We ran HSE06 hybrid DFT on an O vacancy with added 2 H near the interface of amorphous HfO2 on amorphous SiO2 (model 2) (0.3 Å into the amorphous HfO2 from interface 1) (remark: one site in one model; a metastable level; includes a wider rearrangement of the stack; its depth differs with its charge; this method missed its lab check) and found that its Et − Ev (+2/+1), a-HfO2 is 4.76 eV.